## HfO2, recoiling Hf atom, monoclinic baddeleyite structure, axes a < b < c, β = 99°, bonded to 7 O, 192-atom cell at 0 K, kicked along [-0.66 0.46 -1], 10° from pointing at a bonded neighbour, on a line that passes 0.4 Å from the O atom 2.2 Å ahead
r2SCAN molecular dynamics results
maximum excursion d_max of the primary knock-on atom (PKA) following a recoil of 42.8 eV: 3.01 Å
maximum excursion d_max of the primary knock-on atom (PKA) following a recoil of 51.4 eV: 3.55 Å
maximum excursion d_max of the primary knock-on atom (PKA) following a recoil of 56.3 eV: 3.87 Å
maximum excursion d_max of the primary knock-on atom (PKA) following a recoil of 61.6 eV: 5.00 Å

## GaN [P63mc, #186], lattice N atom given an initial recoil energy, wurtzite, coordinated by 4 Ga, 192-atom supercell at 0 K, recoil direction about 3° from [11-20] and 38° from the direction to a bonded neighbor, impact parameter 0.2 Å with the N atom 3.2 Å ahead
r2SCAN molecular dynamics results
maximum excursion d_max of the primary knock-on atom (PKA) following a recoil of 11.9 eV: 1.87 Å
maximum excursion d_max of the primary knock-on atom (PKA) following a recoil of 15.7 eV: 2.79 Å
maximum excursion d_max of the primary knock-on atom (PKA) following a recoil of 17.2 eV: 3.48 Å

## MoS2, lattice S atom given an initial recoil energy, 2H, bonded to 3 Mo, 150-atom periodic cell, 0 K, lattice optimised with r2SCAN+rVV10, four-index PKA direction [-1 0.04 0.96 0.42], 4° from the closest bond, path 0.2 Å from the Mo atom lying 2.4 Å ahead
r2SCAN molecular dynamics results
maximum excursion d_max of the primary knock-on atom (PKA) following a recoil of 6.91 eV: 0.75 Å
maximum excursion d_max of the primary knock-on atom (PKA) following a recoil of 11.9 eV: 1.42 Å
maximum excursion d_max of the primary knock-on atom (PKA) following a recoil of 17.2 eV: 2.10 Å
maximum excursion d_max of the primary knock-on atom (PKA) following a recoil of 20.6 eV: 2.55 Å
maximum excursion d_max of the primary knock-on atom (PKA) following a recoil of 22.6 eV: 2.74 Å
maximum excursion d_max of the primary knock-on atom (PKA) following a recoil of 24.8 eV: 6.22 Å

## MgO [Fm-3m, #225], lattice Mg atom given an initial recoil energy, T = 0 K, N = 184 atoms, CN = 6 (O), PKA direction [-1 0.09 0.76], 37° off the PKA→O bond vector, impact parameter b = 0.5 Å to Mg 2.9 Å ahead
r2SCAN molecular dynamics results
maximum excursion d_max of the primary knock-on atom (PKA) following a recoil of 42.8 eV: 2.88 Å
maximum excursion d_max of the primary knock-on atom (PKA) following a recoil of 51.4 eV: 3.04 Å
maximum excursion d_max of the primary knock-on atom (PKA) following a recoil of 61.6 eV: 3.27 Å
maximum excursion d_max of the primary knock-on atom (PKA) following a recoil of 67.5 eV: 3.33 Å
maximum excursion d_max of the primary knock-on atom (PKA) following a recoil of 74 eV: 3.31 Å

## InGaAs2, lattice As atom given an initial recoil energy, CuAu-ordered zinc blende lattice, site with 2 Ga and 2 In neighbours, 144-atom simulation cell at 0 K, recoil launched about 3° from [111] and 70° from the nearest bond direction, its line passing 2.2 Å from the As atom 3.3 Å in front
r2SCAN molecular dynamics results
maximum excursion d_max of the primary knock-on atom (PKA) following a recoil of 6.91 eV: 2.34 Å
maximum excursion d_max of the primary knock-on atom (PKA) following a recoil of 8.29 eV: 2.63 Å
maximum excursion d_max of the primary knock-on atom (PKA) following a recoil of 9.09 eV: 2.84 Å
maximum excursion d_max of the primary knock-on atom (PKA) following a recoil of 9.95 eV: 3.49 Å

## AlF3, recoiling F atom, α-AlF3 structure, bonded to 2 Al, 176-atom cell at 0 K, kicked along [0.86 0.14 -1 0.32], 29° from pointing at a bonded neighbour, on a line that passes 0.9 Å from the Al atom 1.6 Å ahead
r2SCAN molecular dynamics results
maximum excursion d_max of the primary knock-on atom (PKA) following a recoil of 29.7 eV: 4.66 Å

## GaSb [F-43m, #216], lattice Ga atom given an initial recoil energy, T = 0 K, N = 144 atoms, CN = 4 (Sb), PKA direction [-1 1 0.2], 43° off the PKA→Sb bond vector, impact parameter b = 0.6 Å to Ga 4.3 Å ahead
r2SCAN molecular dynamics results
maximum excursion d_max of the primary knock-on atom (PKA) following a recoil of 6.91 eV: 3.62 Å
maximum excursion d_max of the primary knock-on atom (PKA) following a recoil of 7.57 eV: 5.53 Å
maximum excursion d_max of the primary knock-on atom (PKA) following a recoil of 8.29 eV: 5.50 Å

## WS2, recoiling W atom, 2H polytype, bonded to 6 S, 150-atom cell at 0 K, at r2SCAN+rVV10's lattice, kicked about 3° off [10-10], 65° from pointing at a bonded neighbour, on a line that passes 1.4 Å from the W atom 2.8 Å ahead
r2SCAN molecular dynamics results
maximum excursion d_max of the primary knock-on atom (PKA) following a recoil of 6.91 eV: 0.88 Å
maximum excursion d_max of the primary knock-on atom (PKA) following a recoil of 11.9 eV: 1.28 Å
maximum excursion d_max of the primary knock-on atom (PKA) following a recoil of 17.2 eV: 1.89 Å
maximum excursion d_max of the primary knock-on atom (PKA) following a recoil of 20.6 eV: 1.97 Å
maximum excursion d_max of the primary knock-on atom (PKA) following a recoil of 24.8 eV: 2.09 Å
maximum excursion d_max of the primary knock-on atom (PKA) following a recoil of 29.7 eV: 2.30 Å